DFT results

At the RPBE//rev-vdW-DF2 level, the reaction of adsorbed cyclo[C(O)CHCH2CHCHCHCHCH] with adsorbed O to adsorbed cyclo[C(O)CCH2CHCHCHCHCH] and OH on Rh(100) (remark: not checked against measurements) shows a reaction energy with each species adsorbed separately of 0.43 eV.
According to HSE06 + one-dimensional multiphonon theory, N on O's site next to N on O's site in monoclinic HfO2 [P21/c] (on the O site with 3 Hf neighbours at a mean 2.08 Å and the O site with 3 Hf neighbours at a mean 2.08 Å, net spin 2 μB at charge +2 and 1 μB at charge +1) (remark: the spin is unsure; the host also self-traps holes; such values missed their lab check badly, and real capture can be far faster) has a hole trapping cross-section at 300 K, direct multiphonon mechanism, trap charge +1 before capture of 3.3e-21 cm², a hole trapping cross-section at 150 K, direct multiphonon mechanism, trap charge +1 before capture of 8.7e-23 cm², a hole trapping cross-section at 450 K, direct multiphonon mechanism, trap charge +1 before capture of 3.6e-20 cm², a hole capture coefficient C_p at 300 K by direct multiphonon capture, initial charge state +1 of 2.2e-14 cm³/s and an apparent activation energy E_σ for hole capture at charge +1, from the cross-section near 300 K of 0.15 eV.
According to PBEsol ΔSCF on r²SCAN+rVV10 geometries, a surface O atom (bonded to 3 Zr, and to Si of the adsorbate; 0.6 Å below the adsorbate-free surface's top heavy atom) beside intact adsorbed SiH3(NiPr2) on pristine (-111) facet of m-ZrO2 (adsorbed at a surface density of 0.75 × 10¹⁴ per cm²) (remark: its lab check passed, but had no case like this) has an O 1s core-level binding energy (CLBE, from the surface's pre-adsorption vacuum level, aligned to one measured peak) of 536.05 eV and a XPS chemical shift of O 1s from the substrate component of 0.71 eV.
According to LAK on r²SCAN geometries, an O atom (bonded to 4 In; 3.13 Å from the defect) at interstitial H (charge -1; as a hydroxyl; nearest metals Ga at 2.6 Å, In at 2.7 Å, In at 2.7 Å, In at 2.8 Å and Ga at 3.0 Å) in amorphous indium gallium oxide with an atomic In:Ga ratio of 2:1 (remark: such values missed their lab check; a learned potential made the glass; it may ionize in a larger cell; metals trap two of the electrons, and in HSE06 such forms are almost never as stable as charge +1) has a ¹⁷O C_Q of 2.82 MHz.
At the LAK with a full core hole on r²SCAN geometries level, an O atom (neighbours Ga at 1.87 Å (which has 4 O), Ga at 1.87 Å (4 O), Zn at 1.92 Å (4 O)) in a-InGaZnO (In:Ga:Zn = 1:1:2) (1 eV broadening applied, energies calibrated with the experimental ZnO peak, for defect-free quenched realization 7 after reorganising to a lower-energy structure) (remark: such values missed their lab check; a learned potential made the glass) shows an onset energy of the oxygen K-edge NEXAFS spectrum at the 0.25 Mb level of 532.40 eV, an E_centroid (O K-edge XAS, 528–548 eV) of 538.52 eV, a X-ray absorption peak energy E_p (O K edge, 1st of 2 peaks) of 536.2 eV and an absorption peak position E_peak at the O K edge (peak 2 of 2) of 539.3 eV.
According to GGA-PBEsol, the band of the Si-O stretch of OH bonded to Si (mixed with the motion of the slab's own bonds; the 3rd highest in wavenumber of 3 such; one mode per cell) at the reacting site after the step O-H* + HfCl4 → O-HfCl3* + HCl on a-SiO2 (4.1 OH/nm²) (1.5 nm² per periodic cell) (remark: not checked against measurements; one small patch, and a learned potential made the glass; the product may have lower forms; rough, from few k-points) has a total in-plane IR intensity per cell (both components added) of 240 km/mol.
According to DD-RSH-CAM, an interstitial arsenic atom (As_i) in ordered Ga0.25Al0.75P [P-43m] (alloy with an ordered atomic arrangement) has a shortest As–P bond length, q = +1 of 2.32 Å and a shortest As–P bond length, q = -1 of 2.31 Å.
According to r²SCAN, S_i diffusion in titanium [P63/mmc] (rate-limiting saddle for diffusion confined to the (001) plane, S bonded to 6 Ti, with host Ti atoms pushed off their ideal sites) has a Bader charge on S of -1.86 e and a volume of the S atom's Bader basin of 20.0 Å3.
At the r²SCAN level, a Zn atom (bonded to 4 O at 1.90 to 2.00 Å) in a-InGaZnO (In:Ga:Zn = 1:4:1) (pristine structure from quench run 6) (remark: such values missed their lab check; a learned potential made the glass) shows a ⁶⁷Zn quadrupole coupling constant (C_Q) of -13.4 MHz and a η (EFG) of 0.73.
At the BEEF-vdW on rev-vdW-DF2 geometries level, an ordered monolayer of the phosphonic acid C10H6F17O3P (R-PO(OH)2 → RPO3H* + H*, R = 1H,1H,2H,2H-perfluorodecyl, H* on a surface anion) on unpassivated (110) face of rutile-structured SnO2 (remark: not checked against measurements; sensitive to the slab's thickness; a small difference, which magnifies errors; at one density or more, a proton has passed between the heads, so the equation gives their average form; at one density or more, protons moved, so the layer isn't quite the equation's product) shows a grafting energy per additional molecule between grafting densities of 2.33 and 3.11 nm⁻² (negative = favourable) of -1.9 eV.
According to HSE06 on r²SCAN geometries, an O atom (bonded to 3 Ga; 2.64 Å from the defect) (the lower in coupling of 2 such) at an O vacancy with one H 4.0 Å away (charge +1; as H on metal; the missing O was bonded to 3 Ga; the metals nearest to the vacant site are Ga at 1.7 Å, Ga at 2.1 Å, Ga at 2.4 Å, Ga at 3.0 Å and Ga at 3.4 Å) in amorphous gallium zinc oxide with an atomic Ga:Zn ratio of 5:1 (remark: such values missed their lab check; a learned potential made the glass; includes a lasting rearrangement of the glass) has a ¹⁷O C_Q of 4.98 MHz.
According to r²SCAN+rVV10, polar o-Hf0.5Zr0.5O2 with 3.12% of the cations replaced by Be and 1.56% of the O sites left vacant as compensation (biaxially strained (-2%) (001) film, single Zr16Hf15BeO63 SQS, coherent polarization reversal by exchange of the polar and nonpolar spacer layers) has an anion switching displacement relative to the cations (mean) of 0.531 Å and an effective charge of an anion over its travel of -2.09 e.